Calculated properties

Compound	System	Functional	Remark	Transition-state energy (relative to the separated reactants) [eV]
α-cristobalite SiO2(101) terminated by 4.9 non-geminal single silanol groups per nm²	reaction O-Co(C5H5)* + NH3 → O-Co(NH2)* + CpH (co-reactant's ligand exchange; following O-H* + CoCp2 → O-Co(C5H5)* + CpH; the grafted Co is bonded to one O and one OH of the surface), periodic surface cell, 1.63 nm²	rev-vdW-DF2//r2SCAN+rVV10	r2SCAN+rVV10 missed its lab check on barriers; a spin crossing wasn't calculated; its electronic state is in doubt; the reference surface isn't in its lowest form	0.27